When orthorhombic GaSF in Pnnm, orthorhombic is calculated with r2SCAN+rVV10, the hole density-of-states effective mass is 2.9 m₀, the effective density of states for holes at room temperature is 1.2e+20 cm^-3 and the valence-band separation Ev1 − Ev2 is 0.29 eV.

When monoclinic SbOSe in C2, monoclinic is calculated with r2SCAN+rVV10, the hole density-of-states effective mass is 0.76 m₀, the effective density of states for holes at room temperature is 1.7e+19 cm^-3 and the valence-band separation Ev1 − Ev2 is 0.73 eV.

We ran r2SCAN+rVV10 on monoclinic PbS3 in P21/m, monoclinic and found that its hole density-of-states effective mass is 0.46 m₀, its effective density of states for holes at room temperature is 7.7e+18 cm^-3 and its valence-band separation Ev1 − Ev2 is 0.83 eV.

When monoclinic C4H9CuNO3 in P21/c, monoclinic is calculated with r2SCAN+rVV10, the hole density-of-states effective mass is 16 m₀, the effective density of states for holes at room temperature is 1.6e+21 cm^-3 and the E(VB) − E(VB−1) in the spin channel of the valence-band maximum is 0.00 eV.

We ran r2SCAN+rVV10 on monoclinic LiCSO3F3 in P21/c, monoclinic and found that its hole density-of-states effective mass is 19 m₀, its effective density of states for holes at room temperature is 2e+21 cm^-3 and its valence-band separation Ev1 − Ev2 is 0.00 eV.

When Ir2S2BrCl in Pmm2 is calculated with r2SCAN+rVV10, the hole density-of-states effective mass is 0.44 m₀, the effective density of states for holes at room temperature is 7.4e+18 cm^-3 and the valence-band separation Ev1 − Ev2 is 0.78 eV.

We ran r2SCAN+rVV10 on C12H12O6P2Pb in C2/c and found that its hole density-of-states effective mass is 13 m₀, its effective density of states for holes at room temperature is 1.1e+21 cm^-3 and its valence-band separation Ev1 − Ev2 is 0.00 eV.

When triclinic Nb2SiTe4 in P-1, triclinic is calculated with r2SCAN+rVV10, the hole density-of-states effective mass is 1.6 m₀, the effective density of states for holes at room temperature is 4.9e+19 cm^-3 and the valence-band separation Ev1 − Ev2 is 0.67 eV.

We ran r2SCAN+rVV10 on monoclinic PS2 in C2, monoclinic and found that its hole density-of-states effective mass is 2.8 m₀, its effective density of states for holes at room temperature is 1.2e+20 cm^-3 and its valence-band separation Ev1 − Ev2 is 0.02 eV.

We ran r2SCAN+rVV10 on triclinic NbSeSCl2 in P-1, triclinic and found that its hole density-of-states effective mass is 4.4 m₀, its effective density of states for holes at room temperature is 2.3e+20 cm^-3 and its valence-band separation Ev1 − Ev2 is 0.88 eV.

We ran r2SCAN+rVV10 on BSe in Fmm2 and found that its hole density-of-states effective mass is 1.1 m₀, its effective density of states for holes at room temperature is 3.1e+19 cm^-3 and its valence-band separation Ev1 − Ev2 is 0.51 eV.

We ran r2SCAN+rVV10 on La2Te5O13 in P-1 and found that its hole density-of-states effective mass is 4.4 m₀, its effective density of states for holes at room temperature is 2.3e+20 cm^-3 and its valence-band separation Ev1 − Ev2 is 0.06 eV.

We ran r2SCAN+rVV10 on monoclinic C12H10CdCl2N2O6 in P21/c, monoclinic and found that its hole density-of-states effective mass is 4.7 m₀, its effective density of states for holes at room temperature is 2.5e+20 cm^-3 and its valence-band separation Ev1 − Ev2 is 0.00 eV.

We ran r2SCAN+U+rVV10 on monoclinic Co2PbCl6 in C2/m, monoclinic and found that its hole density-of-states effective mass is 5.5 m₀, its effective density of states for holes at room temperature is 3.2e+20 cm^-3 and its E(VB) − E(VB−1) in the spin channel of the valence-band maximum is 0.01 eV.

We ran r2SCAN+rVV10 on Zr2TiSe6 in C2/m and found that its hole density-of-states effective mass is 0.93 m₀, its effective density of states for holes at room temperature is 2.2e+19 cm^-3 and its valence-band separation Ev1 − Ev2 is 0.00 eV.

When C8H4O4Sn in C2 is calculated with r2SCAN+rVV10, the hole density-of-states effective mass is 9.7 m₀, the effective density of states for holes at room temperature is 7.6e+20 cm^-3 and the valence-band separation Ev1 − Ev2 is 0.63 eV.

When monoclinic MnCoBr4 in C2/m, monoclinic is calculated with r2SCAN+U+rVV10, the hole density-of-states effective mass is 6.1 m₀, the effective density of states for holes at room temperature is 3.8e+20 cm^-3 and the E(VB) − E(VB−1) in the spin channel of the valence-band maximum is 0.00 eV.

When monoclinic MnMgSb2S4Br2 in C2/m, monoclinic is calculated with r2SCAN+rVV10, the hole density-of-states effective mass is 3.9 m₀, the effective density of states for holes at room temperature is 1.9e+20 cm^-3 and the E(VB) − E(VB−1) in the spin channel of the valence-band maximum is 0.09 eV.

When monoclinic C4H18Ca2Cl4O8 in P21/c, monoclinic is calculated with r2SCAN+rVV10, the hole density-of-states effective mass is 6.3 m₀, the effective density of states for holes at room temperature is 3.9e+20 cm^-3 and the valence-band separation Ev1 − Ev2 is 0.00 eV.

We ran r2SCAN+rVV10 on monoclinic WO2Br2 in Cc, monoclinic and found that its hole density-of-states effective mass is 3.8 m₀, its effective density of states for holes at room temperature is 1.9e+20 cm^-3 and its valence-band separation Ev1 − Ev2 is 0.02 eV.

When monoclinic AgTeBr in P21/m, monoclinic is calculated with r2SCAN+rVV10, the hole density-of-states effective mass is 0.78 m₀, the effective density of states for holes at room temperature is 1.7e+19 cm^-3 and the valence-band separation Ev1 − Ev2 is 1.04 eV.

We ran r2SCAN+rVV10 on RuSe2 in C2/m and found that its hole density-of-states effective mass is 1.2 m₀, its effective density of states for holes at room temperature is 3.4e+19 cm^-3 and its valence-band separation Ev1 − Ev2 is 0.48 eV.

When MnN2O2 in P21/m is calculated with r2SCAN+rVV10, the hole density-of-states effective mass is 7.1 m₀, the effective density of states for holes at room temperature is 4.8e+20 cm^-3 and the E(VB) − E(VB−1) in the spin channel of the valence-band maximum is 0.15 eV.

When triclinic Li2Mg[B6O7(OH)6]2·2H2O in P-1, triclinic is calculated with r2SCAN+rVV10, the hole density-of-states effective mass is 16 m₀, the effective density of states for holes at room temperature is 1.7e+21 cm^-3 and the valence-band separation Ev1 − Ev2 is 0.00 eV.